1. Cr3 Mo2 (I4/mmm): SevenNet-0 (machine-learned potential) C11 303.5 GPa, C12 214.1 GPa, C13 196.5 GPa, C33 263.8 GPa, C44 -13.51 GPa
2. MnAl2TiO6 (R3), +1% biaxial strain in the (0001) plane: SevenNet-l3i5 (machine-learned potential) (remark: not the ground state) strain energy 2.577 meV atom⁻¹, mean in-plane stress (negative in compression) 4.154 GPa